First-principles data

Calculations on the aq. reaction producing H2O + Si(OH)2(OOH)(OSiH3) from H2O2 + Si(OH)3(OSiH3) (solutes in molecular (undissociated) form, 1 M in pure water, implicit solvation only) with ωB97M-V/C-PCM//B3LYP-D4 (remark: checked against only a few measurements) yield a reaction Gibbs energy Δ_rG at 25 °C of 24.2 kJ/mol.

Calculations on the aqueous reaction NH2OH + H15FOSi10 (SMILES O[Si]1(F)[SiH]2[SiH2][SiH]3[SiH2][SiH]([SiH2]2)[SiH2][SiH]1[SiH2]3) → H18FNO2Si10 (SMILES NO[Si](O)(F)[SiH]1[SiH2][SiH]2[SiH2][SiH2][SiH2][SiH]([SiH2]2)[SiH2]1) (undissociated molecules at 1 mol/L in pure water, no explicit solvent) with r2SCAN-D4/SMD//B3LYP-D4 (remark: checked against only a few measurements) yield a reaction Gibbs energy Δ_rG at 25 °C of -63.3 kJ/mol.

Calculations on the aqueous reaction H3PO4 + Sc(OH)2(OScF2(H2O))(H2O) → ScF2(OP(O)(OH)2)(H2O) + Sc(OH)3(H2O) (solutes in molecular (undissociated) form, 1 M in pure water, implicit solvation only) with DLPNO-CCSD(T)/CBS//B3LYP-D4 plus ωB97M-V/SMD solvation (remark: checked against only a few measurements) yield a reaction Gibbs energy Δ_rG at 25 °C of -10.8 kJ/mol.

Calculations on the aqueous reaction HCl + AlCl2(SbH2)(H2O) → AlCl3(H2O) + SbH3 (undissociated molecules at 1 mol/L in pure water, no explicit solvent) with ωB97M-V/C-PCM//B3LYP-D4 (remark: checked against only a few measurements) yield a reaction Gibbs energy Δ_rG at 25 °C of -106.4 kJ/mol.